formula, theory, distance to the nearest Pd atom (at the easiest hop's saddle) [Å], height above the clean surface's outermost atom (at the easiest hop's saddle) [Å], Bader charge (at the easiest hop's saddle) [e], magnitude of its Hirshfeld spin moment (at the easiest hop's saddle) [μB]
lone Y ad-atom on Pd(111), GGA-PBEsol, 2.47, 1.93, 1.47, 0.00